Computed values

We ran r2SCAN+rVV10 on MnFeNi4 in Pmmm and found that its DOS within ~0.4 eV of E_F is 0.780 states/eV per atom, its spin polarization near the Fermi level is -54.38 % and its maximum site-projected spin moment is 3.613 Bohr magnetons.
We ran BLYP on K2PdS3 in No. 12 (remark: doubtful: it includes the strain energy of another functional's geometry) and found that its enthalpy of formation is -0.7 eV per atom.
We ran HSE on CuAl2AsS2 in I-4m2 and found that its computed E_gap is 2.0 eV.
When Ta2NbMoS8 in No. 25 is calculated with TM (remark: doubtful: it includes the strain energy of another functional's geometry), the enthalpy of formation is -1.1 eV per atom.
We ran PET-MAD-S 1.6 (machine-learned potential) on Hg4SSe3 in Pm and found that its enthalpy of formation is -0.2 eV per atom.
We ran r²SCAN on Li7TaO6 in No. 146 (-2.4% uniaxial strain along [0001]) and found that its ε(0) is 12.
We ran GGA-PBEsol on ScHfRuPt in No. 216 and found that its DOS within ~0.2 eV of E_F is 0.716 states/eV per atom, its mean Fermi speed is 4.694 10⁵ m/s, its free-carrier plasma energy averaged over all directions is 5.410 eV and its product of resistivity and electron mean free path, averaged over directions is 9.533 10⁻¹⁶ Ω m².
We ran GGA-PBEsol on AlB3N4 in No. 215 (-3% uniaxial strain along [111]) (remark: without LO-TO splitting) and found that its highest Γ-point phonon frequency is 1047 cm^-1.
When Ti3Zn2Ge in P4/mmm is calculated with GGA-PBEsol, the enthalpy of formation is -0.3 eV per atom.
When Mg2Pt6B in No. 225 is calculated with rSCAN, the computed E_gap is 0.0 eV.
We ran HSE on Y2PtPd in No. 225 and found that its DOS within ~0.2 eV of E_F is 0.503 states/eV per atom and its mean Fermi speed is 7.660 10⁵ m/s.
When Ge6SSe3Te2 in No. 25 is calculated with SevenNet-0 (machine-learned potential), the enthalpy of formation is -0.2 eV per atom.
When AlSbO4 in P2/c is calculated with HSE, the enthalpy of formation is -2.1 eV per atom.
When FeGe3Se2Te2 in No. 8 is calculated with LDA (remark: not the ground state), the DOS within ~0.2 eV of E_F is 0.883 states/eV per atom, the spin polarization near the Fermi level is -66.50 % and the maximum site-projected spin moment is 2.775 Bohr magnetons.
When BaRh2Sb2 in I4/mmm is calculated with PET-OMat-S (machine-learned potential), the frequency of the lowest Γ-point optical mode (negative values denote imaginary frequencies) is 74.05 cm^-1.
We ran BEEF-vdW on IrRh in No. 166 and found that its cell volume per atom is 14 Å³ per atom.